Computed values

DFT (r2SCAN) run on LuNi4Au(110) [F-43m], top layer 2 Ni, then LuNi2Au finished: work function = 4.12 eV
r2SCAN+rVV10 run on YAgTe2 [P3m1], (10-12) surface, ending in Te over Y, from the bulk band edges finished: E_vac − E_CBM = 3.83 eV
DFT (r2SCAN) run on CaIrSi3(101) [I4mm], top layer half a plane of Ca, then Si finished: work function = 3.27 eV
DFT (r2SCAN) run on YPdSi2(100) [Pnma], top layer Y, then Si and, on the other side, top layer 2 Pd, then Y finished: γ_avg = 1.56 J/m2, isotropic part of the mean tensile surface stress = 0.1 N/m
r2SCAN with HSE06 band edges run on NaLuS2 [R-3m], Mg_Lu finished: E(0/-1) - E_VBM = 0.41 eV, E_CBM - E(0/-1) = 2.87 eV
DFT (r2SCAN) run on Hf2(CN2)N2(10-10) [P-3m1], top layer half a plane of CN2, then HfN finished: surface formation energy = 1.44 J/m2
DFT (r2SCAN) run on zinc-blende ZnSe [F-43m], V_Zn-V_Zn (remark: v_Zn–v_Zn(0) can rearrange into a lower defect; the host may rearrange around v_Zn–v_Zn(0); v_Zn–v_Zn can rearrange into a lower defect) finished: E(0/-2) - E_VBM = 0.53 eV
r2SCAN with HSE06 band edges run on rhombohedral BaTiO3 [R3m], interstitial Cr (remark: further charges may be stable) finished: E(+3/+2) - E_VBM = 1.68 eV, E_CBM - E(+3/+2) = 2.28 eV
DFT (r2SCAN) run on BaRuZn2Ga(110) [P4/mmm], top layer half a plane of Zn, then BaRuGa finished: half the trace of the surface stress tensor (tensile positive) = 0.4 N/m
DFT (r2SCAN) run on YMgAu2(111) [Fm-3m], top layer half a plane of Mg, then Au finished: surface formation energy = 1.12 J/m2
DFT (r2SCAN) run on LaOs4B4 [P42/n], (110) surface, ending in La over B finished: work function = 2.00 eV
DFT (r2SCAN) run on D03 Cu3Al, dilute Ga impurity (remark: it replaces Al) finished: solution energy at the solubility limit = 0.03 eV, relaxation volume ΔV_rel = 0.4 Å³ per solute atom